DFT results

Within vdW-DF-cx, the (010) surface plane of Ti6O (space group Cmmm) (film thickness 8.1 Å) is found to have a theoretical E_gap of 0.00 eV.
CaMnRuGe2 (space group I-4m2) was studied in DFT-HSE06 (remark: doubtful: it includes the strain energy of another functional's geometry), where its formation enthalpy equals -0.46 eV/atom.
Within HLE17, a (0001) film of Pt2Au (about 14 Å thick ({111} on the underlying cubic axes), with Pd for the outermost Pt) is found to have an average DOS within approximately ±0.2 eV of the Fermi level of 0.932 states/eV per atom.
Within DFT-PBEsol, Pd substituting for Si in C40 CrSi2 (space group P6222) (1 in 18) is found to have an energy of substitution of 1.39 eV.
Within vdW-DF-cx, Hg2Zn2S3Se (space group Cm) is found to have a volume per atom of 23.6 A^3/atom.
A nanosheet of WTe2 (space group P-6m2) (1-layer slab) was studied in r2SCAN+rVV10, where its EA equals 3.70 eV.
Within DFT-HSE06, CuMnGaS3 (space group P1) is found to have a theoretical E_gap of 1.73 eV.
Neutral selenium on the silver site (Se_Ag) in Y4AgSeS2 (space group P2/m) (supercell size: 32 atoms) was studied in r2SCAN+SOC, where its average DOS within approximately ±0.4 eV of the Fermi level equals 0.467 states/eV per atom.
Within MACE-MPA-0 (machine-learned potential), Cd5S3Se2 (space group Immm) is found to have a formation enthalpy of -0.50 eV/atom.
Tl substituting for In in La3InO (space group R-3m) (1 in 7) was studied in r2SCAN+SOC, where its average DOS within approximately ±0.4 eV of the Fermi level equals 0.681 states/eV per atom.
The (100) surface plane of Pt4Ni3Ga (space group I4/mmm) (film thickness 3.8 Å) was studied in DFT-HSE06 (remark: doubtful: the cells may be in different spin or electronic states, so their differences needn't come from the stated change), where its workfunction equals 5.00 eV.
CaAu4Ag2 (space group I4/mmm) was studied in PET-OMat-S (machine-learned potential), where its incompressibility equals 86 GPa.